Calculated properties

## orthorhombic RhCoLi2O4 (space group Imma), element: Li
r2SCAN+U results
mean voltage of taking out all its Li: 3.97 V

## rhombohedral NbTiCoLiO6 (space group R3), element: Li
r2SCAN+U results
mean voltage of taking out all its Li: 3.93 V

## tetragonal Ni5LiO5F (space group P4/mmm)
r2SCAN+U results
mean voltage of taking out all its Li: 4.66 V

## LiMn2O2(AsO4) (space group P-1)
r2SCAN+U results
mean voltage of taking out all its Li: 3.89 V